{"compound": "m-zirconia", "system": "lithium on the zirconium site, in the q = -1 charge state", "method": "r²SCAN", "remark": "such values missed their lab check", "mean initial-state O 1s binding energy shift of 2 atoms at 2.0 Å from the defect centre, relative to the pristine crystal [eV]": -0.71, "O 1s binding energy shift relative to defect-free bulk in the initial-state approximation (single atom 2.1 Å from the defect centre) [eV]": 1.44, "O 1s binding energy shift relative to defect-free bulk in the initial-state approximation (single atom 2.2 Å from the defect centre) [eV]": -0.56, "O 1s binding energy shift relative to defect-free bulk in the initial-state approximation (single atom 2.3 Å from the defect centre) [eV]": 1.86, "initial-state O 1s BE shift vs. pristine bulk (one atom at 2.6 Å from the defect center, lower-valued of 2 distinct environments there) [eV]": -0.67, "initial-state O 1s core-level binding energy shift relative to the pristine crystal for an atom 2.6 Å from the defect center (higher value of 2 inequivalent site types at that distance) [eV]": -0.50}
{"compound": "zirconium silicate (ZrSiO4)", "space_group": "I41/amd", "system": "complex of yttrium on the zirconium site and the oxygen vacancy, in the q = +1 charge state", "method": "r²SCAN", "remark": "such values missed their lab check", "O 1s binding energy shift relative to defect-free bulk in the initial-state approximation (single atom 4.9 Å from the defect centre) [eV]": 0.50, "O 1s binding energy shift relative to defect-free bulk in the initial-state approximation (single atom 5.2 Å from the defect centre) [eV]": 1.33, "Si 2p binding energy shift relative to defect-free bulk in the initial-state approximation (single atom 6.3 Å from the defect centre) [eV]": 0.55}
{"compound": "alpha-quartz silica", "system": "complex of hafnium on the silicon site and sulfur on the oxygen site, in the q = 0 charge state", "method": "r²SCAN", "remark": "such values missed their lab check", "mean initial-state O 1s binding energy shift of 2 atoms at 2.4 Å from the defect centre, relative to the pristine crystal [eV]": -0.34, "O 1s binding energy shift relative to defect-free bulk in the initial-state approximation (single atom 2.7 Å from the defect centre) [eV]": -0.28, "Si 2p binding energy shift relative to defect-free bulk in the initial-state approximation (single atom 2.7 Å from the defect centre) [eV]": -0.14, "O 1s binding energy shift relative to defect-free bulk in the initial-state approximation (single atom 3.2 Å from the defect centre) [eV]": 0.00, "O 1s binding energy shift relative to defect-free bulk in the initial-state approximation (single atom 3.3 Å from the defect centre) [eV]": -0.03, "Si 2p binding energy shift relative to defect-free bulk in the initial-state approximation (single atom 3.3 Å from the defect centre) [eV]": -0.24}
{"compound": "monoclinic gallium oxide", "system": "lead on the gallium site, charge state -1, at the Ga site coordinated by 6 O at 1.94–2.07 Å", "method": "r²SCAN", "remark": "such values missed their lab check", "initial-state O 1s BE shift vs. pristine bulk (one atom at 2.3 Å from the defect center, lower-valued of 2 distinct environments there) [eV]": -1.13, "initial-state O 1s core-level binding energy shift relative to the pristine crystal for an atom 2.3 Å from the defect center (higher value of 2 inequivalent site types at that distance) [eV]": -1.00, "initial-state O 1s BE shift vs. pristine bulk (one atom at 2.4 Å from the defect center, lower-valued of 2 distinct environments there) [eV]": -0.99, "initial-state O 1s core-level binding energy shift relative to the pristine crystal for an atom 2.4 Å from the defect center (higher value of 2 inequivalent site types at that distance) [eV]": -0.74, "mean initial-state O 1s binding energy shift of 2 atoms at 2.5 Å from the defect centre, relative to the pristine crystal [eV]": -0.68, "O 1s binding energy shift relative to defect-free bulk in the initial-state approximation (single atom 3.0 Å from the defect centre) [eV]": 0.12}
{"compound": "monoclinic hafnium oxide", "space_group": "P21/c", "system": "complex of carbon on the oxygen site and tungsten on the hafnium site, charge state 0, at the O site coordinated by 3 Hf at 2.04–2.14 Å", "method": "r²SCAN", "remark": "such values missed their lab check", "mean initial-state O 1s binding energy shift of 2 atoms at 2.2 Å from the defect centre, relative to the pristine crystal [eV]": 0.35, "O 1s binding energy shift relative to defect-free bulk in the initial-state approximation (single atom 2.3 Å from the defect centre) [eV]": 0.14, "O 1s binding energy shift relative to defect-free bulk in the initial-state approximation (single atom 2.5 Å from the defect centre) [eV]": 0.33, "O 1s binding energy shift relative to defect-free bulk in the initial-state approximation (single atom 2.7 Å from the defect centre) [eV]": 0.19, "mean initial-state O 1s binding energy shift of 2 atoms at 3.2 Å from the defect centre, relative to the pristine crystal [eV]": 0.01, "O 1s binding energy shift relative to defect-free bulk in the initial-state approximation (single atom 3.3 Å from the defect centre) [eV]": -0.25}
{"compound": "HZO (HfZrO4)", "space_group": "Pc", "system": "complex of aluminum on the zirconium site and yttrium on the zirconium site, polar orthorhombic phase, alternating Hf/Zr (001) layers, charge state 0", "method": "r²SCAN", "remark": "such values missed their lab check", "O 1s binding energy shift relative to defect-free bulk in the initial-state approximation (single atom 1.1 Å from the defect centre) [eV]": 2.41, "initial-state O 1s BE shift vs. pristine bulk (one atom at 1.8 Å from the defect center, lower-valued of 2 distinct environments there) [eV]": -0.10, "initial-state O 1s core-level binding energy shift relative to the pristine crystal for an atom 1.8 Å from the defect center (higher value of 2 inequivalent site types at that distance) [eV]": 2.56, "O 1s binding energy shift relative to defect-free bulk in the initial-state approximation (single atom 2.6 Å from the defect centre) [eV]": -0.23, "O 1s binding energy shift relative to defect-free bulk in the initial-state approximation (single atom 2.8 Å from the defect centre) [eV]": -0.19, "initial-state O 1s core-level shift (CLS, binding-energy scale) from the perfect lattice for one atom in the shell 2.9 Å from the defect center, ranked 3rd of the shell's 3 site classes by decreasing value [eV]": -0.25}
{"compound": "hexagonal germanium dioxide", "system": "complex of nitrogen on the oxygen site and phosphorus on the germanium site, in the q = 0 charge state", "method": "r²SCAN", "remark": "such values missed their lab check", "initial-state O 1s core-level binding energy shift relative to the pristine crystal for an atom 3.3 Å from the defect center (higher value of 2 inequivalent site types at that distance) [eV]": 0.04, "Ge 2p binding energy shift relative to defect-free bulk in the initial-state approximation (single atom 3.4 Å from the defect centre) [eV]": 0.31, "O 1s binding energy shift relative to defect-free bulk in the initial-state approximation (single atom 3.5 Å from the defect centre) [eV]": 0.12, "Ge 2p binding energy shift relative to defect-free bulk in the initial-state approximation (single atom 3.6 Å from the defect centre) [eV]": 0.33, "mean initial-state O 1s binding energy shift of 2 atoms at 3.6 Å from the defect centre, relative to the pristine crystal [eV]": -0.31, "O 1s binding energy shift relative to defect-free bulk in the initial-state approximation (single atom 3.7 Å from the defect centre) [eV]": -0.05}
{"compound": "periclase (magnesium oxide)", "system": "vanadium on the magnesium site, in the q = +3 charge state", "method": "r²SCAN", "remark": "such values missed their lab check", "mean initial-state O 1s binding energy shift of 6 atoms at 1.9 Å from the defect centre, relative to the pristine crystal [eV]": 2.76}
{"compound": "rhombohedral lanthanum aluminate", "space_group": "R-3c", "system": "complex of calcium on the lanthanum site and hafnium on the aluminum site, in the q = 0 charge state", "method": "r²SCAN", "remark": "such values missed their lab check", "O 1s binding energy shift relative to defect-free bulk in the initial-state approximation (single atom 4.2 Å from the defect centre) [eV]": -0.04}
{"compound": "disilicon dinitride oxide (Si2N2O)", "space_group": "Cmc21", "system": "scandium on the silicon site, in the q = -1 charge state", "method": "r²SCAN", "remark": "such values missed their lab check", "O 1s binding energy shift relative to defect-free bulk in the initial-state approximation (single atom 1.9 Å from the defect centre) [eV]": -1.82, "initial-state N 1s BE shift vs. pristine bulk (one atom at 2.0 Å from the defect center, lower-valued of 2 distinct environments there) [eV]": -1.82, "initial-state N 1s core-level binding energy shift relative to the pristine crystal, averaged over 2 atoms at 2.0 Å from the defect center (higher value of 2 inequivalent site types at that distance) [eV]": -1.69, "N 1s binding energy shift relative to defect-free bulk in the initial-state approximation (single atom 3.1 Å from the defect centre) [eV]": -0.52, "N 1s binding energy shift relative to defect-free bulk in the initial-state approximation (single atom 3.2 Å from the defect centre) [eV]": -0.59, "O 1s binding energy shift relative to defect-free bulk in the initial-state approximation (single atom 3.4 Å from the defect centre) [eV]": -0.61}
{"compound": "zircon-type hafnium silicate", "system": "complex of fluorine on the oxygen site and the oxygen vacancy, in the q = +3 charge state", "method": "r²SCAN", "remark": "such values missed their lab check", "initial-state O 1s BE shift vs. pristine bulk (one atom at 3.3 Å from the defect center, lower-valued of 2 distinct environments there) [eV]": 0.91, "initial-state O 1s core-level binding energy shift relative to the pristine crystal for an atom 3.3 Å from the defect center (higher value of 2 inequivalent site types at that distance) [eV]": 1.07, "O 1s binding energy shift relative to defect-free bulk in the initial-state approximation (single atom 3.5 Å from the defect centre) [eV]": 0.92, "mean initial-state Si 2p binding energy shift of 2 atoms at 3.6 Å from the defect centre, relative to the pristine crystal [eV]": 1.38, "O 1s binding energy shift relative to defect-free bulk in the initial-state approximation (single atom 3.9 Å from the defect centre) [eV]": 1.06, "O 1s binding energy shift relative to defect-free bulk in the initial-state approximation (single atom 4.0 Å from the defect centre) [eV]": 0.59}
{"compound": "cubic Y2O3", "space_group": "Ia-3", "system": "Al on Y's site next to N on O's site, charge -1, on the Y site with 6 O at 2.25 to 2.33 Å", "method": "r²SCAN", "remark": "such values missed their lab check", "O 1s binding energy shift relative to defect-free bulk in the initial-state approximation (single atom 5.0 Å from the defect centre) [eV]": -0.45, "O 1s binding energy shift relative to defect-free bulk in the initial-state approximation (single atom 5.1 Å from the defect centre) [eV]": -0.41}